Simulation summary

compound & case & theory & d$_{min}$(Rh_ads-Rh_surf) [Å] & d(C_ads–Rh_surf), shortest [Å] & d(O_ads–Rh_surf), shortest [Å] & longest C-C bond length in the adsorbate [Å] & maximum Rh-O bond length within the adsorbate [Å] & maximum C-O bond length within the adsorbate [Å] \\
\hline
acetylacetonate species RhO(acac) adsorbed on the (111) face of rhodium & acac: acetylacetonate & rev-vdW-DF2 & 2.53 & 2.23 & 2.02 & 1.50 & 2.08 & 1.27 \\